At the DFT (PBEsol) level, ZnB4Sn in Pmmm (8 GPa) shows a maximum distance from Sn to its first-shell neighbors of 2.562 angstrom and a change in cell volume of -5.249 %.

According to rev-vdW-DF2, Sn2OH2 in C2/m (biaxially strained by -0.75% in the (010) plane) has a maximum distance from Sn to its first-shell neighbors of 2.179 angstrom and an out-of-plane strain ε⊥ for the (010) orientation of 0.184 %.

At the DFT (PBE) level, SnZrGe2Si2N8 in Pm (biaxially strained by -1.5% in the (010) plane) shows a maximum distance from Sn to its first-shell neighbors of 2.045 angstrom and an out-of-plane strain ε⊥ for the (010) orientation of 0.630 %.

At the DFT (PBE) level, PbSnSTe in C2/m (uniaxially strained by -1% along [010]) shows a maximum distance from Sn to its first-shell neighbors of 3.219 angstrom and a ⟨ε⊥⟩ of 0.302 %.

According to DFT-LDA, SnSiO4 in C2 (biaxially strained by +3% in the (010) plane) has a maximum distance from Sn to its first-shell neighbors of 1.932 angstrom and an out-of-plane strain ε⊥ for the (010) orientation of -1.871 %.

At the DFT (PBEsol) level, La2MnSnO6 in C2/m (+1% uniaxial strain along [100]) shows a maximum distance from Sn to its first-shell neighbors of 2.086 angstrom and a ⟨ε⊥⟩ of -0.298 %.

According to DFT (PBEsol), Sn2GeSiO8 in Cmmm has a maximum distance from Sn to its first-shell neighbors of 2.079 angstrom.

At the DFT (PBEsol) level, Li2Sn2O5 in Ccc2 (+1% uniaxial strain along [010]) shows a maximum distance from Sn to its first-shell neighbors of 2.006 angstrom and a ⟨ε⊥⟩ of -0.466 %.

At the DFT (PBE) level, SnGeSi2O8 in P1 (uniaxially strained by +1.6% along [001]) shows a maximum distance from Sn to its first-shell neighbors of 1.964 angstrom and a ⟨ε⊥⟩ of -0.374 %.

According to DFT (PBE), Sn3GeO8 in Cmmm (uniaxially strained by -3% along [001]) has a maximum distance from Sn to its first-shell neighbors of 2.122 angstrom and a ⟨ε⊥⟩ of 1.121 %.

According to DFT (r2SCAN), Ge3Sn in P21/m (biaxially strained by +0.8% in the (001) plane) has a maximum distance from Sn to its first-shell neighbors of 2.729 angstrom and an out-of-plane strain ε⊥ for the (001) orientation of -0.415 %.

At the DFT (PBEsol) level, epsilon-Ag3Sn (biaxially strained by +4.5% in the (010) plane) shows a maximum distance from Sn to its first-shell neighbors of 3.085 angstrom and an out-of-plane strain ε⊥ for the (010) orientation of -3.593 %.

At the DFT (PBEsol) level, alpha-ditin pyrophosphate (biaxially strained by +3% in the (001) plane) shows a maximum distance from Sn to its first-shell neighbors of 2.235 angstrom and an out-of-plane strain ε⊥ for the (001) orientation of -0.364 %.

At the DFT (PBE) level, Sn5Ge3Si2 in Cm (-0.5% biaxial strain in the (001) plane) shows a maximum distance from Sn to its first-shell neighbors of 2.862 angstrom and an out-of-plane strain ε⊥ for the (001) orientation of 0.347 %.

According to DFT (PBEsol), PtPdSn8 in C222 has a maximum distance from Sn to its first-shell neighbors of 2.797 angstrom.

At the DFT (PBE) level, SnGe3O8 in Cmmm shows a maximum distance from Sn to its first-shell neighbors of 2.076 angstrom.